Crystal, Space group, Method, Result
Zn2Au4CuMg, R-3m, r2SCAN meta-GGA, absolute value of the nuclear quadrupole coupling constant of zinc 0.798 MHz; highest Zn NQR frequency 0.239 MHz
CsK(NO3)2, C2/c, r2SCAN meta-GGA, absolute value of the nuclear quadrupole coupling constant of potassium 1.18 MHz; highest K NQR frequency 0.625 MHz; zz component of the N electric-field-gradient tensor in its principal axis system -0.162 ×10²¹ V/m²; N-site field-gradient asymmetry parameter 0.32; absolute value of the nuclear quadrupole coupling constant of nitrogen 0.080 MHz; highest N NQR frequency 0.067 MHz
BiPd3Ba, Imma, r2SCAN+rVV10, absolute value of the nuclear quadrupole coupling constant of bismuth 280 MHz; highest Bi NQR frequency 46.4 MHz
Al3AuLa3Ge2, P-62m, r2SCAN meta-GGA, absolute value of the nuclear quadrupole coupling constant of aluminum 3.60 MHz; highest Al NQR frequency 1.02 MHz; zz component of the Ge electric-field-gradient tensor in its principal axis system -15.4 ×10²¹ V/m²; Ge-site field-gradient asymmetry parameter 0.00; absolute value of the nuclear quadrupole coupling constant of germanium 72.9 MHz; highest Ge NQR frequency 12.2 MHz
C38H22Br2N2O6Zn, P-1, r2SCAN+rVV10, absolute value of the nuclear quadrupole coupling constant of zinc 13.5 MHz; highest Zn NQR frequency 3.87 MHz; zz component of the Br electric-field-gradient tensor in its principal axis system 72.6 ×10²¹ V/m²; Br-site field-gradient asymmetry parameter 0.09; absolute value of the nuclear quadrupole coupling constant of bromine 542 MHz; highest Br NQR frequency 271 MHz
SrNaI3, P-6, r2SCAN+rVV10, absolute value of the nuclear quadrupole coupling constant of strontium 25.7 MHz; highest Sr NQR frequency 4.29 MHz; zz component of the I electric-field-gradient tensor in its principal axis system -9.60 ×10²¹ V/m²; I-site field-gradient asymmetry parameter 0.00; absolute value of the nuclear quadrupole coupling constant of iodine 160 MHz; highest I NQR frequency 47.9 MHz
Ga2Ni3Mg, P6/mmm, r2SCAN meta-GGA, absolute value of the nuclear quadrupole coupling constant of nickel 8.56 MHz; highest Ni NQR frequency 4.82 MHz; zz component of the Ga electric-field-gradient tensor in its principal axis system -11.0 ×10²¹ V/m²; Ga-site field-gradient asymmetry parameter 0.00; absolute value of the nuclear quadrupole coupling constant of gallium 45.4 MHz; highest Ga NQR frequency 22.7 MHz
Zr5Ge2Bi2, Cmce, r2SCAN meta-GGA, absolute value of the nuclear quadrupole coupling constant of bismuth 185 MHz; highest Bi NQR frequency 30.4 MHz
AlAg3Ca2Ge4, P-4m2, r2SCAN meta-GGA, absolute value of the nuclear quadrupole coupling constant of aluminum 3.58 MHz; highest Al NQR frequency 1.08 MHz
AlIr2ZrSr, I-4m2, r2SCAN meta-GGA, absolute value of the nuclear quadrupole coupling constant of zirconium 29.3 MHz; highest Zr NQR frequency 8.79 MHz; zz component of the Al electric-field-gradient tensor in its principal axis system 0.74 ×10²¹ V/m²; Al-site field-gradient asymmetry parameter 0.00; absolute value of the nuclear quadrupole coupling constant of aluminum 2.61 MHz; highest Al NQR frequency 0.784 MHz
CrMo4Nb, P4/mmm, r2SCAN meta-GGA, absolute value of the nuclear quadrupole coupling constant of chromium 7.08 MHz; highest Cr NQR frequency 3.54 MHz
ScRu2Ga2, P4/mbm, r2SCAN meta-GGA, absolute value of the nuclear quadrupole coupling constant of ruthenium 65.1 MHz; highest Ru NQR frequency 19.5 MHz; zz component of the Ga electric-field-gradient tensor in its principal axis system 2.91 ×10²¹ V/m²; Ga-site field-gradient asymmetry parameter 0.97; absolute value of the nuclear quadrupole coupling constant of gallium 12.1 MHz; highest Ga NQR frequency 6.91 MHz